DFT results

Task: estimate the ωB97M-V//r²SCAN+rVV10 result for the reaction O-H* + HfCp(OMe)3 → O-Hf(C5H5)(OMe)2* + MeOH (HfCp(OMe)3 = (cyclopentadienyl)trimethoxohafnium) at a full inhibitor layer of (dimethylamino)trimethylsilane (bound by SiMe3(NMe2) + H* → SiC3H9* + C2H7N; 2.5 per nm²) on amorphous HfO2 surface with an OH density of 6.7 nm⁻² (1.19 nm² of surface per supercell) (remark: not checked against measurements; one patch of a glass that a learned potential made).
Answer: transition-state energy (relative to the separated reactants) -0.03 eV, activation barrier (from the adsorbed state) 0.99 eV, shift of the transition-state energy by the inhibitor (inhibited less uninhibited surface, each at its best site) 2.02 eV, reaction energy (from the separated reactants to the adsorbed products) -0.39 eV and reaction energy (from the separated reactants to the separated products) -0.22 eV